wurtzite AlN with Be on 25% of the cation sites and Hf on 25% of the cation sites (stress-free, one quasi-random Al24Be12Hf12N48 cell, uniform polarization reversal through the layered hexagonal structure) was studied in r2SCAN+rVV10, where its average anion displacement relative to the cations equals 0.980 Å and its effective charge of an anion over its travel equals -2.90 e.
Lu-substituted wurtzite GaN (33.3% cation-site substitution) ((0001) thin film, in-plane biaxial strain -2%, one Ga32Lu16N48 quasirandom supercell, homogeneous ferroelectric switching along the path through the planar h-BN-like configuration) was studied in r2SCAN+rVV10, where its average anion displacement relative to the cations equals 1.305 Å and its effective charge of an anion over its travel equals -2.93 e.
wz-AlN:Ga,Lu with 12.5% Ga and 12.5% Lu as percentages of all cation sites (zero stress, single Al36Ga6Lu6N48 SQS, homogeneous polarization switching via the nonpolar h-BN-like phase) was studied in r2SCAN+rVV10, where its average anion displacement relative to the cations equals 1.182 Å and its effective charge of an anion over its travel equals -2.98 e.
polar o-Hf0.75Zr0.25O2 with 6.25% of the cations replaced by Si (σ = 0, one Hf23Zr7Si2O64 SQS supercell, coherent polarization reversal with polar/spacer layer exchange) was studied in r2SCAN+rVV10, where its average anion displacement relative to the cations equals 0.440 Å and its effective charge of an anion over its travel equals -1.92 e.
wz-AlN:Be,Ti with 12.5% Be and 12.5% Ti as percentages of all cation sites (zero stress, single Al36Be6Ti6N48 SQS, homogeneous polarization switching via the nonpolar h-BN-like phase) was studied in r2SCAN+rVV10, where its average anion displacement relative to the cations equals 1.115 Å and its effective charge of an anion over its travel equals -2.98 e.
wz-Al0.75Sc0.25N:Ca,Ti with 8.33% Ca and 8.33% Ti as percentages of all cation sites (zero stress, single Al28Sc12Ti4Ca4N48 SQS, homogeneous polarization switching via the nonpolar h-BN-like phase) was studied in r2SCAN+rVV10, where its average anion displacement relative to the cations equals 1.027 Å and its effective charge of an anion over its travel equals -3.07 e.
Sr-substituted polar orthorhombic Hf0.5Zr0.5O2 with Sr on 3.12% of cation sites and 1.56% of the O sites vacant to compensate it (Zr16Hf15SrO63 SQS (one configuration), (111) film strained biaxially by 0%, collective polarization reversal, anions crossing the cation planes, Pbcm-mediated) was studied in r2SCAN+rVV10, where its average anion displacement relative to the cations equals 0.689 Å and its effective charge of an anion over its travel equals -2.02 e.
Ba-substituted polar orthorhombic Hf0.5Zr0.5O2 with Ba on 3.12% of cation sites and 1.56% of the O sites vacant to compensate it (Zr16Hf15BaO63 SQS (one configuration), (001) film strained biaxially by +1%, collective polarization reversal, anions crossing the cation planes, Pbcm-mediated) was studied in r2SCAN+rVV10, where its average anion displacement relative to the cations equals 0.688 Å and its effective charge of an anion over its travel equals -2.07 e.